Simulation summary

- P42/mnm germanium dioxide (100)/Fd-3m silicon (100), coincidence cell 2: r²SCAN+rVV10 ideal work of separation 1.33 J m⁻², closest atomic contact across the interface 1.64 Å, dipole-induced potential shift at the interface 0.993 eV
- Fm-3m TaC(100) on I4/mmm TiAl3(001), fit 2: r²SCAN+rVV10 ideal work of separation 2.79 J m⁻², closest atomic contact across the interface 2.15 Å, ΔΦ (TaC relative to TiAl3) -0.705 eV